First-principles data

- delta3-molybdenum mononitride, under uniaxial strain of -1.5% in the [0001] direction: GGA-PBEsol strain-induced change in total energy 4.638 meV/atom, stress along the uniaxial loading direction (positive for tension) -9.574 GPa
- AlGa<sub>2</sub>SbAs<sub>2</sub> (#156), ε<sub>biax</sub> = +2% in the (10-10) plane: HSE (remark: doubtful: it includes the strain energy of another functional's geometry) strain-induced change in total energy 10.75 meV/atom
- Ba<sub>3</sub>TaTi<sub>2</sub>O<sub>9</sub> (#123), under uniaxial strain of +3% in the [110] direction: MACE-MPA-0 (machine-learned potential) strain-induced change in total energy 8.845 meV/atom, stress along the uniaxial loading direction (positive for tension) 6.885 GPa
- ordered Al<sub>0.5</sub>Ga<sub>0.5</sub>F<sub>3</sub> (#148), ε<sub>biax</sub> = +1.5% in the (0001) plane: MACE-MPA-0 (machine-learned potential) strain-induced change in total energy 0.713 meV/atom, average in-plane normal stress (+ tensile, − compressive) 0.622 GPa
- Ag<sub>2</sub>BiPO<sub>6</sub> (#146), under uniaxial strain of -2.4% in the [0001] direction: SevenNet-l3i5 (machine-learned potential) strain-induced change in total energy 1.070 meV/atom, stress along the uniaxial loading direction (positive for tension) -1.015 GPa
- ordered Ge<sub>0.5</sub>Si<sub>0.5</sub>O<sub>2</sub> (#18), ε<sub>biax</sub> = +2.4% in the (100) plane: PET-OMAD-S (machine-learned potential) strain-induced change in total energy 15.57 meV/atom, average in-plane normal stress (+ tensile, − compressive) 11.97 GPa
- In<sub>2</sub>AlSbAs<sub>2</sub> (#119), biaxially strained by -3% in the (001) plane, cell otherwise fixed: GGA-PBE strain-induced change in total energy 19.76 meV/atom, average in-plane normal stress (+ tensile, − compressive) -3.807 GPa
- Hf<sub>2</sub>ZrTiN<sub>4</sub>Br<sub>4</sub>, sheet, in-plane ε<sub>xx</sub> = ε<sub>yy</sub> = +1.5%: DFT-LDA strain-induced change in total energy 5.514 meV/atom, average in-plane stress (tensile positive) 2.694 N/m
- PtNiGe<sub>2</sub> (#31), under uniaxial strain of +3% in the [001] direction: SCAN (remark: doubtful: it includes the strain energy of another functional's geometry) strain-induced change in total energy 10.73 meV/atom
- ordered W<sub>0.75</sub>Mo<sub>0.25</sub> (#166), ε<sub>biax</sub> = +2.4% in the (11-20) plane: PET-MAD-S 1.6 (machine-learned potential) strain-induced change in total energy 22.29 meV/atom, average in-plane normal stress (+ tensile, − compressive) 9.036 GPa
- AuTe2I (Pmma), +1.5% shear strain between [010] and [100]: PET-OMAD-S (machine-learned potential) strain-induced change in total energy 0.236 meV/atom, stress in shear 0.140 GPa
- copper(I) iodide (#156), ε<sub>biax</sub> = +2% in the (0001) plane: MACE-MPA-0+D3(BJ) (machine-learned potential) strain-induced change in total energy 4.476 meV/atom, average in-plane normal stress (+ tensile, − compressive) 1.345 GPa
- TiMoN2O2 (C2/m), -1% biaxial strain in the (010) plane: GGA-PBE strain-induced change in total energy 2.744 meV/atom, average in-plane normal stress (+ tensile, − compressive) -3.479 GPa
- PZT 50/50 (#107), ε<sub>biax</sub> = +2% in the (100) plane: GGA-PBEsol strain-induced change in total energy 6.364 meV/atom, average in-plane normal stress (+ tensile, − compressive) 3.926 GPa
- lithium hexafluoromanganate(IV) (#136), ε<sub>biax</sub> = -0.8% in the (001) plane: MACE-MPA-0 (machine-learned potential) strain-induced change in total energy 0.464 meV/atom, average in-plane normal stress (+ tensile, − compressive) -0.862 GPa
- WMoP2As2 (Cm, monoclinic), ε_biax = -1% in the (100) plane: PET-OMAD-S (machine-learned potential) strain-induced change in total energy 3.632 meV/atom, average in-plane normal stress (+ tensile, − compressive) -3.628 GPa
- ordered NiGe<sub>0.25</sub>Si<sub>0.75</sub> (#146), biaxially strained by -1.5% in the (11-20) plane, cell otherwise fixed: MACE-MPA-0 (machine-learned potential) strain-induced change in total energy 6.834 meV/atom, average in-plane normal stress (+ tensile, − compressive) -6.548 GPa
- B<sub>2</sub>NP (#160), ε<sub>biax</sub> = -2.4% in the (0001) plane: GGA-PBEsol strain-induced change in total energy 16.90 meV/atom, average in-plane normal stress (+ tensile, − compressive) -13.03 GPa
- Zn3InScO6 (R3m), +1% uniaxial strain along [11-20]: PET-OMAD-S (machine-learned potential) strain-induced change in total energy 0.511 meV/atom, stress along the uniaxial loading direction (positive for tension) 1.300 GPa
- ZnTe (F-43m), -3% biaxial strain in the (110) plane, other dimensions held: PBEsol+D3(BJ) strain-induced change in total energy 22.71 meV/atom, average in-plane normal stress (+ tensile, − compressive) -4.515 GPa
- ordered Ge<sub>0.875</sub>Si<sub>0.125</sub> (#35), ε<sub>biax</sub> = +1% in the (001) plane: PET-OMat-S (machine-learned potential) strain-induced change in total energy 1.977 meV/atom, average in-plane normal stress (+ tensile, − compressive) 1.329 GPa
- Y<sub>2</sub>Ru<sub>3</sub>Ni (#166), ε<sub>biax</sub> = +3% in the (11-20) plane: PET-OMAD-S (machine-learned potential) strain-induced change in total energy 12.42 meV/atom, average in-plane normal stress (+ tensile, − compressive) 4.214 GPa
- rutile titanium dioxide, ε<sub>biax</sub> = +1.5% in the (001) plane: PET-MAD-S 1.6 (machine-learned potential) strain-induced change in total energy 4.993 meV/atom, average in-plane normal stress (+ tensile, − compressive) 4.987 GPa
- In<sub>3</sub>AlGaAs<sub>5</sub> (#8), under uniaxial strain of +0.5% in the [010] direction: GGA-PBEsol strain-induced change in total energy 0.167 meV/atom, stress along the uniaxial loading direction (positive for tension) 0.414 GPa